Calculated properties

HfZrO4 in Pc, Al on Hf's site next to Si on Hf's site, polar orthorhombic phase, Hf and Zr in alternate (001) planes, charge 0, spin 1/2, about C1 symmetry, nucleus: Hf with 7 O at 2.05 to 2.37 Å, 3.6 Å from the atom with the most spin; PBEsol on HSE06 geometries (remark: a lower, rearranged state exists); spin-up minus spin-down electron count in the atom's Voronoi cell: 0.003 electrons
sapphire (Al₂O₃), Y–Ge complex (Y_Al–Ge_Al), charge 0, spin 1/2, about C3 symmetry, nucleus: Y with 6 O at 2.07 to 2.27 Å, part of the defect, 2.98 Å from the atom with the most spin; r2SCAN on HSE06 geometries (remark: this charge is never the stable one); spin-up minus spin-down electron count in the atom's Voronoi cell: -0.001 electrons
GaAs, W substituting for Ga (W_Ga), charge 0, spin 1/2, about D2d symmetry, nucleus: Ga with 4 As at 2.45 to 2.47 Å, 4.02 Å from the atom with the most spin, mean of 8 alike; r2SCAN on HSE06 geometries (remark: the ground state is unsure); spin-up minus spin-down electron count in the atom's Voronoi cell: 0.005 electrons
monoclinic HfO₂ in P2₁/c, Ta–Sn complex (Ta_Hf–Sn_Hf), charge 0, spin 1/2, about C1 symmetry, nucleus: O with 1 Ta at 2.10 Å, 2 Hf at 2.14 to 2.23 Å and 1 Sn at 2.41 Å, 2.41 Å from the atom with the most spin; r2SCAN on HSE06 geometries (remark: this charge is never the stable one); spin-up minus spin-down electron count in the atom's Voronoi cell: 0.047 electrons
β-Ga₂O₃ in C2/m, Ti–Si complex (Ti_Ga–Si_Ga), charge +1, spin 1/2, on the Ga site with 4 O at a mean 1.84 Å and the Ga site with 6 O at a mean 2.00 Å, about Cs symmetry, nucleus: Ti with 6 O at 1.96 to 2.14 Å, part of the defect and with the most spin; HSE06 hybrid DFT; spin-up minus spin-down electron count in the atom's Voronoi cell: 0.901 electrons; atomic s spin population ρs (PAW sphere): 0.007 electrons; site-projected net spin of p character (PAW sphere): 0.007 electrons; integrated d spin density inside the atomic PAW sphere: 0.871 electrons
4H-SiC in P6₃mc, O–Ga complex (Oᵢ–Ga_Si), 4H polytype, charge 0, spin 1/2, on the quasi-cubic site of Si, about Cs symmetry, nucleus: Si with 1 O at 1.65 Å and 3 C at 1.84 to 1.85 Å, 2.63 Å from the atom with the most spin; r2SCAN on HSE06 geometries; spin-up minus spin-down electron count in the atom's Voronoi cell: 0.015 electrons
wurtzite AlN in P63mc, Ir on Al's site, charge -1, spin 3/2, about C3v symmetry, nucleus: Ir with 4 N at 2.10 to 2.14 Å, part of the defect and with the most spin; PBEsol on HSE06 geometries; spin-up minus spin-down electron count in the atom's Voronoi cell: 1.717 electrons
Ge, vacancy–C complex (Vac_Ge–C_Ge), at the measured lattice, charge -2, spin 1, about Cs symmetry, nucleus: Ge with 4 Ge at 2.46 to 2.51 Å, 4.92 Å from the atom with the most spin, mean of 2 alike; DD-PBE0 on HSE06 geometries; spin-up minus spin-down electron count in the atom's Voronoi cell: 0.022 electrons
Si, Se–Ge complex (Se_Si–Ge_Si), charge +1, spin 1/2, about C3v symmetry, nucleus: Si with 3 Si at 2.34 to 2.35 Å and 1 Se at 2.51 Å, 4.21 Å from the atom with the most spin, mean of 3 alike; r2SCAN on HSE06 geometries (remark: probably depends on the cell's size); spin-up minus spin-down electron count in the atom's Voronoi cell: 0.105 electrons
monoclinic ZrO2 in P21/c, Pd on Zr's site, charge +2, spin 1, about C1 symmetry, nucleus: Zr with 7 O at 2.03 to 2.33 Å, 2.33 Å from the atom with the most spin; r2SCAN on HSE06 geometries (remark: a lower, rearranged state exists); spin-up minus spin-down electron count in the atom's Voronoi cell: -0.022 electrons
MgO in Fm-3m, Hg on Mg's site, charge -1, spin 1/2, about Oh symmetry, nucleus: Hg with 6 O at 2.36 Å, part of the defect and with the most spin; PBEsol on HSE06 geometries; spin-up minus spin-down electron count in the atom's Voronoi cell: 0.262 electrons
hexagonal La2O3 in P-3m1, Al on La's site next to a vacancy of O, charge -2, spin 1, on the O site with 4 La at a mean 2.39 Å, about C1 symmetry, nucleus: La with 7 O at 2.32 to 2.73 Å, 6.76 Å from the atom with the most spin; r2SCAN on HSE06 geometries (remark: the ground state is unsure; probably depends on the cell's size); spin-up minus spin-down electron count in the atom's Voronoi cell: 0.011 electrons